Simulation summary

Formula	System	Method	Remark	Substitution energy (Ru taken from solid Ru, Si returned to solid Si) [eV]	Segregation energy (from the like site 4.6 Å deep, negative if this site is favored) [eV]
substitutional Ru on the Si site 2.8 Å below the Si/Ti-terminated C54-TiSi2(131) surface	lattice constants ordered a < b < c, ruthenium displaced from the site upon relaxation	RPBE on rescaled rev-vdW-DF2 geometries	the same calculation in rev-vdW-DF2 missed its lab check on pure metals	0.66	-0.65